Calculated properties

## Cl-atom loss on electron ionization of gaseous CH2Cl2 (products: CH2Cl⁺ + Cl + 2 e⁻)
ωB97M-V//ωB97X-D3(BJ) results
0 K thermochemical limit for the reaction: 12.03 eV

## amorphous In-Zn oxide (In:Zn = 1:1), O atom (bonded to 3 In and 1 Zn; 3.86 Å from the defect) at interstitial H (charge -1; as a hydroxyl; nearest metals Zn at 2.4 Å, Zn at 2.6 Å, Zn at 2.7 Å, Zn at 2.7 Å and Zn at 2.9 Å)
r²SCAN results
remark: not checked against measurements; a learned potential made the glass; it may ionize in a larger cell; metals trap two of the electrons, and in HSE06 such forms are almost never as stable as charge +1; includes a lasting rearrangement of the glass; without the cell's charged background, about 0.2 eV higher per unit of positive charge; with the core hole its sign may differ
initial-state O 1s core-level binding energy shift relative to the O average in the defect-free film: -0.24 eV
initial-state O 1s core-level binding energy shift relative to the same atom in the defect-free structure: -0.20 eV

## the reaction cyclo[CH2CH2CH2CH2CH2CH]* → cyclo[CH2CH2CH2CH2CHCH]* + H* on N/Ti-terminated TiN(100)
rev-vdW-DF2 results
TS C···H distance (bond cleavage): 1.74 Å
transition-state imaginary-mode wavenumber with immobile slab atoms, sign dropped: 601 cm-1
net QTAIM charge on the adsorbate in the transition state: -0.51 e
zero-point vibrational energy correction to the forward reaction barrier: -0.16 eV

## cleavage of free HfCl2(NH2)⁺ into HfCl2 and NH2 with the charge remaining on HfCl2
ωB97M-V//ωB97X-D3(BJ) results
remark: not checked against measurements
ΔE_diss(0 K): 5.00 eV

## a-SiC:H with 42 at.% H (modeled as Si40C44H60), reaction Si-C + H2 → Si-H + H-C of one molecule with one Si-C bond, at one 1.97 Å bond picked for a low transition state, with the attacked Si bonded to 3 C and 1 Si, and the leaving C to 2 H and 2 Si at angles of 103°, 110° and 130° to the bond, with the molecule beside it, before it reacts
r²SCAN+rVV10 results
remark: the glass is a bond-switching model
q_Bader(attacked Si): 2.32 e
atoms-in-molecules (AIM) net charge of the leaving carbon: -1.34 e
partial charge (Bader) on the attacking H of the molecule: -0.05 e
Bader charge on the transferred H atom: 0.02 e

## BaSb3 [C2/m], r2SCAN-relaxed structure, c < b < a
HSE06 + Boltzmann transport with a constant mean free path results
remark: the same calculation in r2SCAN missed its lab check; without dispersion, so weakly bound layers or chains may lie too far apart; its Fermi surface is small, so slight doping could change this greatly; the mean Hall coefficient's sign depends on the scattering that is assumed; so anisotropic that a polycrystal's value can lie far from the mean
ordinary Hall coefficient R0 in the weak-field limit at 295 K, averaged over directions (negative for electron-like carriers): -32.3 ×10⁻¹⁰ m³/C

## alpha-aluminium oxide [R-3c], point defect Cr_Al, most favourable atomic arrangement for each defect charge
DD-r²SCAN results
remark: the supercell may bias an open shell's anisotropy; not checked against measurements
∂E^f/∂ε_biax, (001) plane, tensile ε > 0, q = -1, EF = VBM: -317 meV/%
strain derivative of the defect formation energy for uniaxial stress along [100] (tensile strain positive), charge state -1, EF at the VBM, minimum over defect orientations: -136 meV/%
strain coefficient of the formation energy (tension positive) for uniaxial loading along [100] with free lateral relaxation, most positive over orientations, charge -1, Fermi level at EV: -90 meV/%

## 2H-WSe2 (space group P63/mmc) doped with 2.0×10²¹ cm⁻³ arsenic occupying 6.25% of the selenium sites, neutral dopants periodically arranged in the layered bulk, cell fixed to the undoped r2SCAN+rVV10 one, spin-orbit interaction omitted
LAK on r²SCAN+rVV10 geometries results
remark: not checked against measurements
Fermi velocity relative to that of the undoped band, corrected for supercell zone folding: 0.96
fraction of spectral weight remaining in the unfolded band at the Fermi surface (FS): 83 %
fraction of the band's weight on arsenic at the Fermi surface: 7.0 %
contribution of the replaced host atom to the band at the Fermi surface before doping: 1.6 %

## amorphous In-Ga-Zn oxide (In:Ga:Zn = 2:1:2), Zn atom (bonded to 4 O; 3.31 Å from the defect) at an O vacancy holding two H (charge 0; as two H on metals; the missing O was bonded to 3 In and 1 Ga; nearest metals Ga at 1.9 Å, In at 2.3 Å, In at 2.6 Å, In at 2.6 Å and Ga at 3.3 Å)
r²SCAN results
remark: such values missed their lab check; a learned potential made the glass; the sign means little, as η is near 1
⁶⁷Zn quadrupole coupling constant (C_Q): -18.0 MHz
EFG tensor asymmetry: 0.90

## gaseous RuEt(CO)⁻, anion of: carbonyl(ethyl)ruthenium
ωB97M-V//ωB97X-D3(BJ) results
remark: a ground state's spin is unsure
2S+1 (ground state): 1

## elemental silicon, (As_Si–C_i) defect complex, charge +1, C1 symmetry, local vibrational mode: the 2nd highest of 2, mainly a stretch of Si-C
r²SCAN results
fraction of the mode's kinetic energy localized on the defect's C atom: 0.74
kinetic energy fraction of the mode localized on a Si neighbor at 1.74 Å from the defect C: 0.22
kinetic energy fraction of the mode localized on a Si neighbor at 1.82 Å from the defect C: 0.03
vibration angle of the defect's C atom from a ⟨100⟩ direction: 24 °

## cleavage of the Zn–O bond of the Zn(OH)(H2O)2–OIn(OH)2(H2O) cluster by HCl in aqueous solution (model of In, Ga, Zn or Sn oxide, e.g. IGZO or ITO), 3 additional explicit water molecules, 1 M preassociated etchant, incoming ligand binds to the metal first
PBE0-D3(BJ)/SMD//B3LYP-D4 results
remark: this method missed its lab check; the metal has fewer neighbors than in many solids, so may react far more easily than its film; the metal may hold too few waters; ωB97M-V's barriers on metals are below measured ones; forms with a further bridge, which can be much lower, were left out
ΔG‡ at 25 °C (maximum rise in G from the reactants or any prior minimum): 31.5 kJ/mol
log10(k_Eyring/s⁻¹) per bond at 25 °C with 1 mol/L pre-associated etchant: 7.3

## amorphous indium-zinc oxide (1:2 In:Zn), O atom (bonded to 1 In and 3 Zn; 3.18 Å from the defect) at an O vacancy holding one H (charge +1; as H on metal; the missing O was bonded to 1 In and 3 Zn; nearest metals Zn at 1.6 Å, Zn at 2.3 Å, In at 2.3 Å, Zn at 2.9 Å and Zn at 3.6 Å)
r²SCAN results
remark: such values missed their lab check; a learned potential made the glass; includes a lasting rearrangement of the glass
nuclear quadrupole coupling constant C_Q of ¹⁷O: 2.11 MHz
EFG tensor asymmetry: 0.63

## short-circuited SrRuO3(001)/wurtzite AlN(0001)/SrRuO3(001) capacitor with RuO2-terminated electrodes, 8 cation planes thick, cubic perovskite SrRuO3 strained to fit the film, single domain
TASK on r²SCAN+rVV10 geometries results
remark: the same calculation in r2SCAN+rVV10 missed its lab check; an electrode reconstructed; an interface reacted; sensitive to spin; includes any change in the interface's bonding
electron barrier with polarization pointing away from the electrode minus that with it pointing toward the electrode: 0.92 eV

## free pair of neutral calcium and hafnium atoms, classical trajectories on the repulsive branch of the lowest potential curve found, at the stated c.m. energy
scalar-relativistic r²SCAN results
remark: not checked against measurements
transport cross-section σtr at E = 100 eV: 4.24 Å²
transport cross-section σtr at E = 300 eV: 2.62 Å²
transport cross-section σtr at E = 1000 eV: 1.42 Å²
transport cross-section σtr at E = 3000 eV: 0.746 Å²

## first intermediate in the aqueous cleavage of the Si-N bond of Si(NH2)2-NH in the ring Si(NH2)2NH(SiH2NH)2 (a cluster model of silicon nitride) by HF, 3 further explicit waters, etchant at 1 mol/L, associative path; at this point: adduct
ωB97M-V/SMD//B3LYP-D4 results
Si–N(leaving group) Wiberg bond index: 0.74
q_IAO(central Si): 1.75 e
intrinsic atomic orbital (IAO) charge of the departing nitrogen: -1.18 e
WBI of the newly formed Si–F bond: 0.45

## c-Si (Fd-3m) containing 1.5×10²¹ Ge atoms per cm³ on lattice sites (3.12 at.%), neutral dopants in a periodic supercell, undoped r2SCAN lattice parameters, without SOC
LAK on r²SCAN geometries results
remark: not checked against measurements
VBM shift upon doping, with host-core alignment: 0.020 eV
VBM spectral weight: 99 %
Ge character of the VBM: 4.9 %
dopant-induced CB edge shift (host-core reference): 0.007 eV
Bloch character retained by the conduction band edge: 99 %
CBM weight on Ge: 3.9 %

## [SbCl2(OH)2]⁻(aq) + Cl⁻(aq) + H⁺(aq) ⇌ [SbCl3(OH)]⁻(aq) + H2O
ωB97M-V/SMD//B3LYP-D4 with 12 explicit outer waters plus a DLPNO-CCSD(T) correction found without them results
remark: not checked against measurements, and ωB97M-V/SMD's mean absolute error on binding constants is 1.8 log units
log_10 K (25 °C): 2.5

## methylated amorphous SiO2 (a model of SiOCH), with 2.8 Si-CH3 and 1.4 OH per nm², reaction O-H* + SiMe2(nBu)(NMe2) → O-SiMe2(nBu)* + HNMe2 (SiMe2(nBu)(NMe2) = butyl(dimethylamino)dimethylsilane), 1.45 nm² cell
optB88-vdW//r²SCAN+rVV10 results
remark: r2SCAN+rVV10 missed its lab check on barriers; one patch of a glass that a learned potential made; the slab may have a lower form
energy barrier with respect to the adsorbed state: 0.52 eV
ΔE‡ relative to the separated reactants: -0.80 eV

## amorphous Si3N4, surface groups: 4.3 NH2/nm² + 4.3 NH/nm², reaction N-H* + HfCl4 → N-HfCl3* + HCl at a full inhibitor layer of HCOOH (bound by HCOOH + NH2* → CHO2* + NH3; 4.3 per nm²), supercell area of 1.16 nm²
r²SCAN+rVV10 results
remark: not checked against measurements; its edge-sharing tetrahedra may be unusually reactive; one patch of a glass that a learned potential made; the slab has a lower form
ΔE‡ relative to the separated reactants: 0.25 eV
energy barrier with respect to the adsorbed state: 1.89 eV
TS energy on the inhibited surface relative to that on the uninhibited surface, each at its best site: 1.54 eV
reaction energy including product desorption, relative to the separated reactants: 0.25 eV

## the aqueous conversion of [Fe(HP2O7)(OH)(H2O)3]⁻ (octahedral, sextet, ligand bound by 2 phosphoryl O, protonated at phosphoryl O) to [Fe(P2O7)(H2O)4]⁻ (octahedral, sextet, ligand bound by 2 phosphoryl O), balanced by liquid water; ligand, in any protonation state: pyrophosphate
LC-ωPBE-D3(BJ)/SMD//B3LYP-D4 with no outer waters results
remark: not checked against measurements
change in standard Gibbs free energy at 25 °C: 5.3 kJ/mol

## 3.2 Cl atoms per nm² between two CsCl-type RuAl(110) crystals, bottom-up layer sequence, 0° between close-packed rows
r²SCAN results
remark: this method missed its lab check; an idealized interface; it has moments that may be an artifact
W_sep,min: 2.86 J/m²

## gaseous Co(C2H4)2, name: bis(ethylene)cobalt
r²SCAN-D4//ωB97X-D3(BJ) results
remark: not checked against measurements; the double hybrid and the other functionals disagree
first vertical ionization energy: 6.35 eV
AIE: 6.30 eV

## elementary step NH2* → NH* + H* on β-Mo2N(001) (Mo/N termination)
harmonic transition-state theory on r²SCAN+rVV10//rev-vdW-DF2 results
remark: the same calculation in rev-vdW-DF2 missed its lab check on barriers
log10 of the forward rate constant in s⁻¹ at 200 °C: 1.5
log10 of the forward rate constant in s⁻¹ at 300 °C: 3.5
log10 of the forward rate constant in s⁻¹ at 400 °C: 5.0
log10 of the reverse rate constant in s⁻¹ at 300 °C, per site at unit coverages: 0.4

## amorphous indium zinc oxide (5:1 In:Zn) with one O replaced by N, at the oxygen site whose three bonds to indium measured 2.09, 2.10 and 2.16 Å before defect formation
r²SCAN results
remark: a learned potential made the glass; not checked against measurements, and a related check on crystals missed; the RPA puts such levels lower in energy; one site in one model; may include the glass's own relaxation
trap depth Ec − Et (+/-): 0.07 eV

## amorphous In-Ga-Zn-O (In:Ga:Zn = 1:1:2), O atom (bonded to 2 Ga and 1 Zn; 3.17 Å from the defect) at an O vacancy holding one H (charge -1; as H on metal; the missing O was bonded to 1 In and 2 Zn; nearest metals Zn at 1.9 Å, Zn at 2.3 Å, Zn at 2.9 Å, In at 2.9 Å and Zn at 3.3 Å)
r²SCAN results
remark: such values missed their lab check; a learned potential made the glass; it may ionize in a larger cell; metals trap two of the electrons, and in HSE06 such forms are almost never as stable as charge +1; includes a lasting rearrangement of the glass
nuclear quadrupole coupling constant C_Q of ¹⁷O: 4.32 MHz
EFG tensor asymmetry: 0.50

## gaseous BEtCl, name: chloro(ethyl)boron
ωB97M-V//ωB97X-D3(BJ) results
remark: not checked against measurements
first vertical ionization energy: 7.74 eV
EA_vert: 0.13 eV
EA_adiab: 0.76 eV
anion VDE: 1.25 eV

## gas-phase dissociative electron attachment e⁻ + FeCpH(CO) → FeH(CO) + Cp⁻
r²SCAN-D4//ωB97X-D3(BJ) results
remark: not checked against measurements
0 K thermochemical limit for the reaction: 1.62 eV

## the reactant complex of the gas-phase ligand exchange MoO2Br2 + AlH3 → MoH(O)2Br + AlH2Br, singlet
ωB97X-D3(BJ) results
S − ΣS(free reactants) at 298 K, 1 bar: -153.4 J/(mol K)
bond length d_Mo–Al of the additional bond between the two reacting species: 2.85 Å
Mayer bond order for the additional inter-reactant Mo-Al bond: 0.22
bond length d_O–Al of the additional bond between the two reacting species: 1.93 Å
Mayer bond order for the additional inter-reactant O-Al bond: 0.53
q_Hirshfeld (first reactant fragment): 0.12 e

## nitrogen substituting for oxygen in amorphous InGaZnO4, O site, d(O–Ga) = 1.85, 1.86 Å and d(O–Zn) = 2.11 Å in the pristine structure, EF = E_CBM, chemical potentials from ½N2 and ½O2
r²SCAN results
remark: a learned potential made the glass; not checked against measurements, and a related check on crystals missed; a single hole may be bound too weakly; one site in one model
energy of formation for charge state 0: 4.44 eV

## CH3O(ads) on Mo(110)
RPBE//rev-vdW-DF2 results
remark: the same calculation in rev-vdW-DF2 missed its lab check
formation energy taking CH4(g), H2O(g) and H2(g) as reference states: 0.31 eV

## rocksalt yttrium monoantimonide [Fm-3m], r2SCAN lattice parameters and atomic positions
r²SCAN results
remark: without dispersion, so weakly bound layers or chains may lie too far apart
resistivity–mean free path product, constant-λ approximation: 77.7 ×10⁻¹⁶ Ω m²